Computed values

r2SCAN gives a zirconium substitutional (Zr_{Cu}) in Cu (remark: the same calculation in PBEsol missed its lab check) a relaxation volume of 11.9 Å^3, a strain derivative of the formation energy under tensile biaxial strain in the (111) plane of -155 meV/% and a strain derivative of the defect formation energy under uniaxial tension along [100] of -20 meV/%.
r2SCAN predicts that an O atom (bonded to 1 In, 1 Ga and 1 Zn; 2.66 Å from the defect) at interstitial H (charge +1; as a hydroxyl; nearest metals Ga at 2.4 Å, In at 2.6 Å, In at 2.6 Å, Zn at 2.7 Å and Zn at 2.9 Å) in non-crystalline In–Ga–Zn oxide with [In]:[Ga]:[Zn] = 1:3:6 (remark: such values missed their lab check; a learned potential made the glass) has a nuclear quadrupole coupling constant C_Q of ¹⁷O of 5.04 MHz and an electric-field-gradient (EFG) asymmetry η of 0.77.
r²SCAN+rVV10 predicts that interstitial Co in GeAsSe (Pnna) (remark: a lower state may be missing) has a Co local moment for q = 0 (PAW sphere) of 1.22 μB.
harmonic transition-state theory on RPBE//rev-vdW-DF2 predicts that the reaction HCl* → Cl* + H* on Co/Si-terminated CoSi(100) precovered with 8.5 Cl per nm² (slab area 1.17 × 10⁻¹⁴ cm² per cell) (remark: the surface itself rearranges) has a log10 k_fwd (s⁻¹) at 200 °C of -2.9, a log10 k_fwd (s⁻¹) at 300 °C of -0.5, a log10 k_fwd (s⁻¹) at 400 °C of 1.3 and a log10 of the reactive uptake coefficient at 300 °C, excluding site blocking by the layer of -15.2.
RPBE on r²SCAN+rVV10 geometries gives a shorted capacitor of wurtzite Al0.67Sc0.33N (0001) between N-ended WN(0001) electrodes (8 cation planes thick, ordered alloy with zigzag chains of the rarer cation, NiAs-type WN strained to fit the film, abrupt single-domain model) (remark: the same calculation in r2SCAN+rVV10 missed its lab check; an electrode reconstructed; a band edge is near the Fermi level in r2SCAN+rVV10, so carriers may spill into the film; includes any change in the interface's bonding) an n-type SBH difference between polarization states (away from minus toward the electrode) of -0.35 eV.
r2SCAN gives O-site Cl in amorphous Ga-Zn mixed oxide ([Ga]:[Zn] = 2:1) (in place of an O atom that was bonded to two Ga (1.85, 2.03 Å) and two Zn (2.12, 2.15 Å)) (remark: a learned potential made the glass; not checked against measurements; one site in one model) a reaction energy ΔE for V_O (charge 0) + ½Cl2 → filled site (charge +1) with E_F at the conduction band minimum (negative if favourable) of -2.28 eV and a reaction energy ΔE for V_O (charge +2) + ½Cl2 → filled site (charge +1) with E_F at the conduction band minimum (negative if favourable) of -2.49 eV.
harmonic transition-state theory on optB88-vdW//rev-vdW-DF2 predicts that the reaction Cu(hfac)2* → Cu(hfac)* + hfac* on Al-terminated θ-CuAl2(001) precovered with 3.8 C2H5 per nm² (1.83 nm² cell, hfac: hexafluoroacetylacetonate) (remark: the same calculation in rev-vdW-DF2 missed its lab check on clean surfaces' barriers; the surface itself rearranges; may be too fast, as any rise to the separated fragments isn't counted; further bonds break past the saddle) has a log10 k_fwd (s⁻¹) at 200 °C of 8.7, a log10 k_fwd (s⁻¹) at 300 °C of 9.3, a log10 k_fwd (s⁻¹) at 400 °C of 9.6 and a log10 of the reactive uptake coefficient at 300 °C, excluding site blocking by the layer of 0.0.
r2SCAN predicts that the nitrogen vacancy (V_{N}) in GaN (total magnetic moment 1 μB for q = +2 and 0 μB for q = +1) (remark: one charge is never the lowest (negative U); one charge would lose its carrier to a band; from an extrapolated curve; such barriers missed their lab check, and real ones can be far lower) has a classical thermal barrier for electron capture from the 1D configuration-coordinate model, starting charge state +2 of 0.81 eV, a Marcus barrier for electron capture in charge state +2 of 0.99 eV and a non-radiative hole-capture barrier by Marcus theory, starting from charge state +1 of 0.26 eV.